Computed values

LDA predicts that a nanosheet of MnCo2Se6 in No. 12 (2 layers) has a total magnetic moment per atom of 0.31 μB/atom.

SCAN+rVV10 gives NpAs2 in P4/nmm a total magnetic moment per atom of 0.99 μB/atom.

HSEsol gives a sheet of NbFe2Te3 in P21/m (2 layers) a total magnetic moment per atom of 0.80 μB/atom.

HSE06 predicts that a (001) thin film of CeSbTe (about 9 Å thick, with Se for the outermost Te) has a total magnetic moment per atom of 0.33 μB/atom.

N12 gives Li2FeCoO4 in No. 44 a total magnetic moment per atom of 0.12 μB/atom.

GAM predicts that the (001) face of LaCrS3 in No. 62 (6.5 Å film) has a total magnetic moment per atom of 0.60 μB/atom.

LDA gives a (001) thin film of Fe3Pt2 (about 9 Å thick ({100} on the underlying cubic axes), with Mn for the outermost Fe) a total magnetic moment per atom of 2.20 μB/atom.

r²SCAN+rVV10 gives RhMn3Se8 in No. 164 a total magnetic moment per atom of 0.70 μB/atom.

LDA gives ZrFe4Si2 in No. 136 a total magnetic moment per atom of 0.40 μB/atom.

PBEsol predicts that AmOCl in P4/nmm has a total magnetic moment per atom of 2.00 μB/atom.

HSE06 gives La2YIrO7 in No. 40 a total magnetic moment per atom of 0.18 μB/atom.

r²SCAN gives the (100) face of VNi8 in No. 139 (11.1 Å film) (remark: doubtful) a total magnetic moment per atom of 0.38 μB/atom.